Computed values

Within r2SCAN+rVV10, Te substituting for Br in RbBrCl2 [R-3m] (1 in 12) is found to have a substitution energy of 1.0 eV. Bismuth replacing molybdenum in wolframite-type MoNiO4 (1 in 8) was studied in DFT (PBEsol) (remark: not the ground state), where its substitution energy equals 5.2 eV. Within DFT (PBEsol), Cr substituting for Hf in Hf2Ge [I4/mcm] (1 in 16) is found to have a substitution energy of 2.0 eV. Within DFT (PBEsol), Sb substituting for Mg (site 2 of 2) in Mg3V2O8 [Cmce] (1 in 6) is found to have a substitution energy of 5.5 eV. Iron replacing palladium (site 2 of 3) in Pd5Pt [P-6m2] (1 in 45) was studied in DFT (PBEsol) (remark: doubtful), where its substitution energy equals -0.8 eV. Ag substituting for Au (site 2 of 2) in Au3O4 [P21/c] (1 in 12) was studied in DFT (PBEsol), where its substitution energy equals -0.6 eV. Within DFT (r2SCAN), lanthanum replacing samarium in Ru3SmB2 [P6/mmm] (1 in 6) is found to have a substitution energy of -0.2 eV. Ruthenium replacing titanium in VNbTi2O8 [Immm] (1 in 8) was studied in r2SCAN+D3(BJ) (remark: doubtful: it includes the strain energy of another functional's geometry), where its substitution energy equals 6.4 eV. Within DFT (r2SCAN), boron replacing oxygen in cubic perovskite FeSrO3 [Pm-3m] (1 in 24) (remark: doubtful) is found to have a substitution energy of -0.7 eV. Within DFT (PBEsol), titanium replacing scandium in ScSrSb [P4/nmm] (1 in 8) is found to have a substitution energy of 0.5 eV. Within DFT (r2SCAN), silver replacing chromium in Ir3Cr [Pm-3m] (1 in 8) is found to have a substitution energy of 2.8 eV. Within DFT (r2SCAN), Ge substituting for B in Ba2AgB2O6 [C2/m] (1 in 6) is found to have a substitution energy of 2.3 eV.